At the r²SCAN+rVV10 level, calcium magnesium nitride (CaMg2N2) in P-3m1 shows a net moment of 0.00 μB/atom.

According to DFT (r2SCAN), V2B3 in Cmcm has a density of 5.42 g/cm³, a cohesive energy of 6.43 eV/atom and a states at Fermi level of 0.386 per eV per atom.